Simulation summary

Q: What does MACE-MPA-0 (machine-learned potential) give for Pb2MgSTeSe (Cm) (remark: without LO-TO splitting)?
A: The highest optical phonon frequency at Γ is 248 cm⁻¹.

Task: estimate the PET-OMat-S (machine-learned potential) result for MnAg2Sn (Fm-3m, No. 225) (remark: without LO-TO splitting).
Answer: highest optical phonon frequency at Γ 137 cm⁻¹